Computed values

Compound; System; Theory; Remark; Result
amorphous oxide with a metal composition of In:Ga:Zn = 4:1:1; "O atom (neighbours In at 2.19 Å (which has 5 O), In at 2.25 Å (5 O), In at 2.29 Å (5 O), In at 2.32 Å (6 O); 1.68 Å from the defect) at an O vacancy (charge +2; the missing O was bonded to 4 In; nearest metals In at 2.0 Å, In at 2.3 Å, In at 2.5 Å, In at 2.6 Å and In at 3.1 Å), broadening of 1 eV, energy axis shifted so the ZnO peak matches experiment"; r2SCAN with half a core hole; "not checked against measurements; a learned potential made the glass; includes a lasting rearrangement of the glass"; "X-ray absorption cross-section σ at O K-edge peak 1 of 3 1.34 Mb; maximum cross-section σ_max of O K-edge absorption peak 2 of 3 0.88 Mb; O K-edge absorption cross section at the 3rd of 3 peaks 0.49 Mb"
Si dangling bond back-bonded to two Si and one O near the HfO2/Si(001) interface; 0.4 Å into the Si from interface 1, the upper (001) face of Si against HfO2, total charge 0, reaction: Si• + HF → Si-F + H; RPBE; "one path at one site in one model; an end point may not be fully relaxed; not checked against measurements"; ΔE_rxn (separated reactants → separated products) 0.18 eV
amorphous Ga-Zn-O with Ga:Zn = 1:1; "Ga atom (bonded to 5 O; 2.61 Å from the defect) at interstitial H (charge -1; as a hydroxyl; nearest metals Zn at 2.6 Å, Ga at 2.6 Å, Zn at 2.7 Å, Zn at 2.8 Å and Ga at 2.9 Å)"; HSE06 on r2SCAN geometries; "such values missed their lab check; a learned potential made the glass; metals trap two of the electrons"; C_Q (e²qQ/h) of ⁷¹Ga -12.7 MHz
uncovered (0001) face of ruthenium; Si atom (bonded to 2 C and 2 Cl) of intact adsorbed SiMe2Cl2, adsorbed at an areal density of 0.99/nm²; r2SCAN+rVV10; at best metastable, as a reacted form is lower; "shortest Si–C bond 1.84 Å; longest Si–C bond length 1.85 Å; bond distance R(Si–Cl) 2.09 Å; z coordinate relative to the highest non-hydrogen atom of the slab without adsorbate 3.6 Å"
Nb on Hf's site in a stack of monoclinic HfO2(010) between TiN(001) electrodes with 7.5 more O per nm²; 3.0 Å from the electrode's outer plane at interface 1, at a site bonded to 7 O, 9.4×10¹³ per cm²; PBEsol; "one site in one model; only its sign was checked against measurements"; change in n-type Schottky barrier height, ΔSBH_n (positive with rising EWF) -0.10 eV
amorphous Si3N4 with areal densities of 4.3 × 10¹⁴ NH2/cm² and 4.3 × 10¹⁴ NH/cm²; "C atom (in a molecule with no bond to the surface; bonded to H and 2 C; one of 5 alike) of intact adsorbed aniline, adsorbed at an areal density of 0.86/nm²"; r2SCAN ΔSCF on r2SCAN+rVV10 geometries; "not checked against measurements; one small patch, and a learned potential made the glass; the surface is metastable, as it has a lower form"; "C 1s XPS chemical shift vs. C bonded to H and 2 C in gaseous aniline, mean of 5 such atoms -1.33 eV; initial-state part of the C 1s shift (relative to C bonded to H and 2 C in gaseous aniline, a mean over 5 such atoms) -0.30 eV; final-state (screening) part of the C 1s shift (relative to C bonded to H and 2 C in gaseous aniline, a mean over 5 such atoms) -1.03 eV"
a-SiO2 (4.1 OH/nm²); "reaction O-H* + O-Ta(NtBu)(NMe2)2* → (O)2Ta(NtBu)(NMe2)* + HNMe2 (later ligand exchange; following O-H* + Ta(NtBu)(NMe2)3 → O-Ta(NtBu)(NMe2)2* + HNMe2; the grafted Ta is bonded to one O of the surface), A_cell = 1.45 nm²"; HSE06-D3(BJ)//r2SCAN+rVV10; "r2SCAN+rVV10 missed its lab check on barriers; may be largely strain; one patch of a glass that a learned potential made"; "E_a 0.46 eV; back-reaction barrier from the surface-bound products 0.74 eV; overall energy barrier including desorption (largest rise from any state to a subsequent one) 0.71 eV"
ligand redistribution ScBr3(g) + In(CH3)3(g) → Sc(CH3)Br2(g) + In(CH3)2Br(g); -; ωB97X-D3(BJ); -; "Sc-C distance (new bond, first product) 2.13 Å; Mayer bond order (MBO) of the newly formed Sc–C bond in the first product 1.09; Sc Hirshfeld charge (first product) 0.67 e; r(In–Br) for the bond formed in the second product 2.49 Å; BO_Mayer(In–Br) of the new bond in product 2 0.93; net charge on In in the second product from Hirshfeld population analysis 0.59 e"